First-principles data

According to TASK on r2SCAN geometries, bismuth-doped 3C-SiC (F-43m) with [Bi_Si] = 4.5×10²⁰ cm⁻³ (0.926% of that sublattice) (periodic array of neutral dopants, at the undoped r2SCAN lattice, no spin-orbit coupling) (remark: not checked against measurements) has an EF − E_CBM of the pure host at equal electron concentration with a homogeneous compensating background charge of 0.325 eV. According to r²SCAN, an interstitial boron atom paired with a substitutional sulfur atom on the copper site in copper in Fm-3m (108-site supercell, 3.45 Å apart, sharing no host neighbours, B beside 6 Cu) has a displacement of S from the ideal lattice site of 0.31 Å. At the r²SCAN level, the 7 O atoms (those within 4 Å of the defect) at an O vacancy (charge 0; the missing O was bonded to 2 In and 1 Zn; nearest metals In at 2.1 Å, In at 2.2 Å, Zn at 2.5 Å, Zn at 2.8 Å and Zn at 3.6 Å) in reduced-density amorphous InGaZnO4 (ρ = 4.75 g cm⁻³) (remark: not checked against measurements; a learned potential made the glass) shows an average initial-state O 1s core-level binding energy shift relative to the same atoms in the defect-free structure of 0.02 eV. According to ωB97M-V/SMD//B3LYP-D4, the aqueous cleavage of the Si-N bond of Si(NHSiH3)2F-NHSiH3 (a cluster model of silicon nitride) by HF2⁻ with NH4⁺ (3 further explicit waters, etchant at 1 mol/L, its parts already together, associative path) (remark: this method missed its lab check) has a ΔG of the reactant complex vs. separated reactants (25 °C) of 29.5 kJ/mol, a Gibbs free energy of the first transition state (Si-F bond formation) relative to the separated reactants at 25 °C of 49.1 kJ/mol, a free-energy difference at 25 °C (first intermediate, an adduct, minus separated reactants) of 16.7 kJ/mol, a TS2 free energy vs. free reactants (2 H transfers, 25 °C) of 29.0 kJ/mol, a Gibbs free energy of the second intermediate (adduct) relative to the separated reactants at 25 °C of -0.6 kJ/mol and a G(TS3, Si-N breaking) − ΣG(isolated reactants) at 25 °C of 18.7 kJ/mol. At the r²SCAN level, an aluminum substitutional on hafnium adjacent to an oxygen monovacancy in monoclinic hafnium oxide in P21/c (in its lowest form at each charge) (remark: not checked against measurements) shows a (0/1+) level relative to the valence band maximum of 3.48 eV, a pressure coefficient of the (+1/0) charge transition level with respect to the valence band edge of 8 meV/GPa and a pressure derivative of the (+1/0) level depth below the conduction-band minimum of -2 meV/GPa. According to LDA, wurtzite ZnO doped with Si (2.08% of cation sites), charge-compensated by cation vacancies (2.08% of cation sites) (stress-free, one quasi-random Zn46SiO48 cell, single domain) (remark: not checked against measurements) has an elastic stiffness C11 of 205 GPa, an elastic stiffness C12 of 126 GPa, an elastic stiffness C13 of 113 GPa, an elastic stiffness C33 of 223 GPa and an elastic stiffness C44 of 37 GPa. According to r2SCAN on r2SCAN+rVV10 geometries, a Cl atom (bonded to Sn, and to Si of the surface; one of 2 alike) of intact adsorbed SnCl4 on pristine NiSi(010) in the Pnma setting with b as the smallest lattice parameter (coverage 0.89 per nm²) (remark: the thin slab distorts; the surface is metastable, as it has a lower form; partly dissociated, with a bond stretched by over 18%; at best metastable, as a reacted form is lower) has a ground-state partial charge on Cl from Bader analysis of -0.73 e, a final-state Bader charge of Cl, including the core-hole charge of -0.09 e and a ΔN_Bader of the adsorbate (core-hole state minus ground state, overestimates charge transfer) of 0.48. At the PBE0-D3(BJ)//ωB97X-D3(BJ) level, the SnH⁺ + CF3⁻ channel in the electron-impact ion-pair dissociation of gas-phase SnH(CF3) (remark: not checked against measurements) shows a minimum energy thermochemically required for the reaction at 0 K of 8.08 eV. According to RPBE on rescaled r2SCAN geometries, a free-standing (111) slab, 1.18 nm thick, of scandium trialuminide in Pm-3m (5 atomic layers, with 3.5 N atoms/nm² adsorbed in an ordered layer on the top face) has a Fermi-level DOS normalized per conductor atom of 0.381 states/(eV atom). At the PBE0-D3(BJ)//ωB97X-D3(BJ) level, the gas-phase electron–ZrF2(OH) collision process yielding the ZrF(OH)⁺ fragment ion, a neutral F atom and 2 free electrons (remark: not checked against measurements) shows a minimum energy thermochemically required for the reaction at 0 K of 13.46 eV. According to GGA-PBEsol, the band of the C-H stretch of CH2 bonded to C and N (the higher in wavenumber of 2 such; one mode per cell) at the reacting site after the step O-H* + O-Hf(NEtMe)3* → (O)2Hf(NEtMe)2* + HNEtMe (earlier: Hf(NEtMe)4 binds at O-H and loses NEtMe as HNEtMe) on a-SiO2 surface at a coverage of 4.1 OH/nm² (1.5 nm² cell) (remark: such values missed their lab check in r2SCAN+rVV10; one small patch, and a learned potential made the glass; the product may have lower forms) has a ν̃_harm of 2975 cm^-1. According to ωB97M(2)//PBE0-D3(BJ), the gas-phase reaction AlH2I → AlHI + H (remark: not checked against measurements) has a ΔHr(T = 298 K) of 346.5 kJ/mol. At the r2SCAN+rVV10 with HSE06 band edges level, C on Sb's site in zinc-blende InSb in F-43m (with the pure elements as reservoirs) (remark: an unsure finite-size correction; not checked against measurements) shows a formation energy with the Fermi level at midgap of 3.38 eV and a q minimizing the formation energy E_f(q) at EF = Eg/2 above the VBM of -1 e. At the r2SCAN+rVV10 level, a vacancy of Mo beside an adatom of H in free-standing monolayer 2H-MoS2 (remark: not checked against measurements) shows a formation energy when neutral (from H2 gas and bcc Mo) of 6.80 eV. At the RPBE//rev-vdW-DF2 level, CH3N* → CH2N* + H* on the Si-terminated Mo3Si(110) surface shows an energy barrier for the surface reaction from the adsorbed initial state of 1.00 eV. According to ωB97M-V//ωB97X-D3(BJ), ion-pair production in the gas phase (e + TaF4(OH) → TaF3(OH)⁺ + F⁻ + e) (remark: not checked against measurements) has a minimum energy thermochemically required for the reaction at 0 K of 9.66 eV.